First-principles data

## tetragonal CoLa$_2$O$_4$ in I4/mmm
r2SCAN+rVV10 results
net moment: 0.32 μB/atom